DFT results

Q: What does r2SCAN ΔSCF on r2SCAN+rVV10 geometries give for a surface O atom (bonded to 3 Mo, and to Al of the adsorbate; 0.2 Å above the adsorbate-free surface's top heavy atom; one of 2 alike) beside reacted AlMe2(OiPr) (split into C4H10AlO (on Mo and O) and CH3 (on Mo)) on O-covered Mo(110) (0.50 ML, threefold sites, 2×1) (surface concentration Γ = 0.89 nm⁻²) (remark: its lab check passed, but had no case like this; other products may be lower)?
A: The binding energy of the O 1s photoemission line (zero at the Fermi level, calibrated using one measured line) is 530.83 eV.

Q: What does GGA-PBEsol give for interstitial Ru in monoclinic HfO2 [P21/c] (in the lowest form on its migration path) (remark: not checked against measurements)?
A: The trace of the relaxation volume tensor for q = +1, EF at the VBM is 9.5 Å^3 and the relaxation volume in charge state +1 with the Fermi level at the conduction band minimum is 11.0 Å^3.

Q: What does transition-state theory on rev-vdW-DF2//r2SCAN+rVV10 give for the etch step (*O)SiF3 + COF2(g) → *OCOF + SiF4(g) (COF2 breaking the last Si-O back bond; once the site has reacted with 1 HF) on α-quartz SiO2(0001) with 9.7 F per nm² (1.44 nm² cell) (remark: r2SCAN+rVV10 missed its lab check on barriers)?
A: The decadic logarithm of the barrier-crossing frequency per vacant site in s⁻¹ from the gas at 1 Torr and 25 °C is -42.1, the decadic logarithm of the barrier-crossing frequency per vacant site in s⁻¹ from the gas at 1 Torr and 250 °C is -24.4, the decadic logarithm of the barrier-crossing frequency per vacant site in s⁻¹ from the gas at 1 Torr and 600 °C is -14.9, the log10 k (k in s⁻¹, reaction from the adsorbed state, 25 °C) is -34.2 and the log10 k (k in s⁻¹, reaction from the adsorbed state, 250 °C) is -15.5.

Q: What does LAK on r2SCAN geometries give for an O atom (bonded to 1 In, 2 Ga and 1 Zn; 2.58 Å from the defect) at an O vacancy holding two H (charge +2; as one H on metal and a hydroxyl; the missing O was bonded to 1 In, 1 Ga and 1 Zn; nearest metals Zn at 1.9 Å, Ga at 2.0 Å, In at 2.5 Å, Ga at 2.7 Å and Ga at 3.1 Å) in amorphous InGaZnO4 (remark: such values missed their lab check; a learned potential made the glass; the sign means little, as η is near 1)?
A: The ¹⁷O QCC (C_Q) is -3.54 MHz.

Q: What does scalar-relativistic ωB97M-V give for a single gas-phase pair of neutral As and Bi atoms (lowest-energy state found, with respect to the isolated atoms) (remark: not checked against measurements; lacks spin-orbit coupling, which matters here)?
A: The two-body interaction energy at 1.8 Å separation is 4.332 eV, the two-body interaction energy at 2 Å separation is -0.619 eV and the two-body interaction energy at 2.2 Å separation is -2.358 eV.

Q: What does HISS give for an interfacial Ge dangling bond (Si₂Ge back-bonds) at SiO2 on unstrained Si0.75Ge0.25(001) (1.4 Å deep in Si0.75Ge0.25, measured from interface 1) (remark: one site in one model; shallow levels aren't counted)?
A: The preferred charge state in the p-type limit (Fermi level at the Si0.75Ge0.25 VBM) is 1 e and the equilibrium charge state with EF at the conduction band edge of Si0.75Ge0.25 is -1 e.

Task: estimate the LAK on r2SCAN geometries result for an O atom (bonded to 1 In, 1 Ga and 2 Zn at 1.85 to 2.15 Å) in amorphous mixed oxide of indium, gallium and zinc in the atomic proportions 1:3:2 (sample 2, generated by quenching, no defect introduced) (remark: such values missed their lab check; a learned potential made the glass).
Answer: ¹⁷O QCC (C_Q) 1.70 MHz

Q: What does r2SCAN + Landauer transport give for the hcp-Ru (21-33) twin GB (remark: this method missed its lab check)?
A: The AR is 0.626 fΩ m², the mean electron reflectance is 51.1 % and the Landauer–Büttiker conductance per unit area is 0.8160 ×10¹⁵ S/m².

Q: What does B3LYP-D4/C-PCM with no outer waters give for aqueous [Zn(H2PO4)2(H2O)3] (trigonal bipyramidal, singlet, ligand bound by 2 phosphoryl O, protonated at phosphoryl O ×4; ligand, in any protonation state: phosphate)?
A: The maximum harmonic frequency ω_max is 3824 1/cm.

Task: estimate the r²SCAN result for monoclinic Hf0.75Zr0.25O2, space group P21/c (cell and ions relaxed to zero stress, single Hf24Zr8O64 SQS cell) (remark: not checked against measurements).
Answer: energy referenced to the polar Pca21 structure -58.7 meV per formula unit

Task: estimate the r2SCAN with semicore states result for an O atom (bonded to 2 Ga and 1 Zn at 1.84 to 1.94 Å) (the lower in coupling of 2 such) in amorphous mixed oxide of indium, gallium and zinc in the atomic proportions 1:2:1 (sample 4, generated by quenching, no defect introduced) (remark: such values missed their lab check; a learned potential made the glass).
Answer: ¹⁷O QCC (C_Q) 3.17 MHz

Task: estimate the HSE06//r2SCAN+rVV10 result for a single W adatom on a WS2 monolayer (remark: the same calculation in r2SCAN+rVV10 missed its lab check on barriers; the adatom is metastable, as it's lower once it enters or rearranges the surface).
Answer: minimum activation energy for surface diffusion by hopping 0.247 eV

Q: What does RPBE//rev-vdW-DF2 give for SiN_ads → N_ads + Si_ads on Al3Sc(111), Al/Sc-terminated?
A: The ETS − EIS, with the adsorbed reactant as initial state is 0.84 eV.

Task: estimate the HSE result for an As dopant on an Al site in alpha-Al2O3 [No. 167] (charge -1, spin 1/2, about C3 symmetry, nucleus: O with 3 Al at 1.79 to 1.89 Å, 2.59 Å from the atom with the most spin, mean of 3 alike).
Answer: Fermi contact hyperfine coupling a_iso of ¹⁷O -28.9 MHz, anisotropic ¹⁷O hyperfine coupling constant b (A∥ = a + 2b) -5.89 MHz, ¹⁷O quadrupole coupling constant 2.90 MHz, asymmetry of the EFG tensor 0.72, Voronoi spin population of the atom 0.042 electrons and spin-up minus spin-down s occupation in the atom's PAW sphere 0.003 electrons

Q: What does PBEsol on r2SCAN+rVV10 geometries give for perovskite SrTiO3 with 1 Sr replaced by La and 1 Ti by Al in a supercell of 4 formula units (lowest arrangement found, (111) film clamped to the lattice of SrRuO3, space group P1, pseudocubic axes a ≤ b ≤ c) (remark: not checked against measurements; for one orientation of the dopants)?
A: The mean Z*aa(Sr) is 2.58 e, the average Born effective charge of Sr along the b axis is 2.53 e, the ⟨Z*cc⟩ of Sr is 2.64 e, the mean Z*aa(La) is 4.12 e, the average Born effective charge of La along the b axis is 4.40 e and the ⟨Z*cc⟩ of La is 4.28 e.

Task: estimate the rev-vdW-DF2 result for loss of N(CH3)3 from surface-bound AlH3(N(CH3)3), giving AlH3* + N(CH3)3*, on Al/Rh-terminated RhAl(110) (remark: it probably has a faster way to split).
Answer: Al-N bond length in the transition state (breaking bond) 3.93 Å, magnitude of the imaginary frequency at the transition state in the rigid-slab approximation 48 1/cm, net QTAIM charge on the adsorbate in the transition state 0.65 e and zero-point energy contribution to the forward activation barrier -0.10 eV

Q: What does r²SCAN give for ordered Cd-for-Al substitution (1 per 8 Al sites) in AlN [No. 186] (wurtzite phase, neutral Al7CdN8 cell with P3m1 symmetry, sheared on the (10-10) plane in the [-12-10] direction, all other stresses relaxed to zero)?
A: The separation of the aluminum–nitrogen neighbours most extended by the load when sheared to 0% strain is 1.917 Å, the separation of the aluminum–nitrogen neighbours most extended by the load when sheared to 1.4% strain is 1.921 Å, the separation of the aluminum–nitrogen neighbours most extended by the load when sheared to 3.5% strain is 1.928 Å, the separation of the aluminum–nitrogen neighbours most extended by the load when sheared to 7% strain is 1.939 Å, the separation of the aluminum–nitrogen neighbours most extended by the load when sheared to 10.5% strain is 1.951 Å and the separation of the aluminum–nitrogen neighbours most extended by the load when sheared to 14% strain is 1.962 Å.

Q: What does r2SCAN with a full core hole give for the mean spectrum of 8 random O atoms in amorphous mixed oxide of indium, gallium and zinc in the atomic proportions 1:1:4 (defect-free, melt-quenched sample 3, broadened by 1 eV, energy scale aligned to the experimental peak of ZnO) (remark: such values missed their lab check; a learned potential made the glass)?
A: The rising-edge energy at 0.25 Mb in the O K-edge absorption spectrum is 532.31 eV, the O K-edge XAS centroid (528–548 eV) is 538.63 eV and the O K-edge absorption peak energy (single peak) is 536.9 eV.

Task: estimate the HSE result for a Si dangling bond (backed by two Si and one O) near the interface of HfO2/SiO2 on Si(001) (0.5 Å into the Si from interface 4, the lower (001) face of Si against SiO2, total charge 0, reaction: Si-H + H′2 → Si-H′ + HH′) (remark: one path at one site in one model; this method missed its lab check).
Answer: Ea,rev 2.28 eV

Q: What does r2SCAN+rVV10 on r2SCAN geometries give for a single interstitial Na atom in a-TeO2 (charge q = +1, average of all cells) (remark: not checked against measurements; a learned potential made the glass)?
A: The migration barrier over 10 Å from the lowest-energy site is 1.22 eV.

Task: estimate the HSE result for oxygen-vacancy–nitrogen complex near the amorphous SiO2/amorphous InGaZnO4 interface (model no. 2) (a-InGaZnO4 side of interface 1, d = 2.3 Å) (remark: one site in one model).
Answer: net spin moment of the cell at charge +3 2 Bohr magnetons, nearest-neighbor distance of the N atom, to O, charge state +3 1.231 Å, net atomic charge on the N atom from IAO population analysis, charge state +3 -0.18 e and maximum on-site spin moment from Hirshfeld partitioning, on N, charge state +3 1.02 Bohr magnetons

Q: What does r2SCAN-D4//ωB97X-D3(BJ) give for gaseous InHMe (name: hydrido(methyl)indium) (remark: not checked against measurements)?
A: The ionization energy without geometry relaxation is 7.27 eV, the AIE is 6.32 eV, the electron affinity (vertical) is 0.74 eV, the adiabatic electron affinity (AEA) is 1.21 eV and the anion vertical electron detachment energy (VEDE) is 1.43 eV.

Task: estimate the r2SCAN+rVV10 result for an interstitial N atom in GaSb-I.
Answer: nearest-neighbour distance dNN of N (neighbour: Ga), charge 0 1.88 Å and nearest-neighbour distance dNN of N (neighbour: Ga), charge -1 1.87 Å

Q: What does ωB97M-V//ωB97X-D3(BJ) give for gas-phase fragmentation of the NiF2⁻ anion to F⁻ and neutral NiF (remark: not checked against measurements)?
A: The dissociation energy (T = 0 K) is 3.90 eV.

Task: estimate the harmonic transition-state theory on r2SCAN+rVV10//rev-vdW-DF2 result for the elementary step CH3CN* + O* → CH2CN* + OH* on Cu(111) (remark: the same calculation in rev-vdW-DF2 missed its lab check on barriers).
Answer: log₁₀(k_−1/s⁻¹), reverse step, per site with θ = 1 for each reacting adsorbate, T = 300 °C 9.5

Q: What does ωB97M-V//ωB97X-D3(BJ) give for gaseous ZrCl3(OPh) (name: trichloro(phenoxo)zirconium) (remark: not checked against measurements)?
A: The ionization energy without geometry relaxation is 8.93 eV, the AIE is 8.46 eV, the electron affinity (vertical) is 0.60 eV, the adiabatic electron affinity (AEA) is 1.37 eV and the anion vertical electron detachment energy (VEDE) is 2.24 eV.

Q: What does ωB97X-D3(BJ) give for gaseous RhI3 (name: rhodium triiodide) (remark: a ground state's spin is unsure)?
A: The Hirshfeld charge on Rh is 0.24 e and the Hirshfeld partial charge on each iodine atom is -0.08 e.

Task: estimate the r2SCAN+rVV10 result for AlN (wurtzite), Ca content 12.5% and Ge content 12.5% of cation sites (unstressed, one Al36Ca6Ge6N48 SQS, +P to −P along the lowest unconstrained path located, 48 f.u. switched).
Answer: V‡ per cation site 22.79 Å^3, (c/a)_TS 1.623 and theoretical electronic band gap (at the transition state) 2.55 eV

Task: estimate the LDA result for polar orthorhombic (Pca21) Hf0.5Zr0.5O2 with Pb on 9.38% of the cation sites and compensating vacancies on 4.69% of the O sites (stress-free, one quasi-random Zr15Hf14Pb3O61 cell, single domain, axis 1 the long one and 3 along the polarization as counted from fluorite) (remark: not checked against measurements).
Answer: piezoelectric tensor component e33 -1.76 C m⁻², piezoelectric tensor component e31 -1.23 C m⁻², piezoelectric tensor component e32 -2.17 C m⁻², piezoelectric tensor component e15 -0.16 C m⁻² and piezoelectric tensor component e24 0.67 C m⁻²

Q: What does r2SCAN+rVV10 give for AlCl3 adsorption on GaN(10-10) bearing Ga–OH and N–H terminations, one per top atom (adsorbed without dissociation, 1.01/nm²) (remark: at best metastable, as a reacted form is lower in r2SCAN+rVV10)?
A: The shortest bond from adsorbate Al to surface O is 1.79 Å, the shortest hydrogen bond donated by surface O-H groups, H···Cl distance is 2.31 Å and the largest change in d(Al–Cl) from the free to the adsorbed molecule is 0.087 Å.

Task: estimate the rev-vdW-DF2 result for SiH3N(CH3)2(ads) on TaSi2(10-12) with Si termination (remark: this method missed its lab check; some starts fell apart, so it may be short-lived).
Answer: ΔE_ads (negative for stable adsorption) -1.66 eV and formation energy relative to CH4(g), NH3(g), SiH4(g) and H2(g) -0.04 eV

Q: What does ωB97M-V//ωB97X-D3(BJ) give for gaseous Ti(NMe2)2(OH) (name: bis(dimethylamido)(hydroxo)titanium) (remark: a ground state's spin is unsure; spin-contaminated)?
A: The Ti 3d contribution to the orbital occupied by the extra electron at the optimized anion geometry is 68 %, the Ti 4s contribution to the orbital occupied by the extra electron at the optimized anion geometry is 26 % and the √⟨r²⟩ of the excess-electron orbital at the anion's equilibrium structure is 1.8 Å.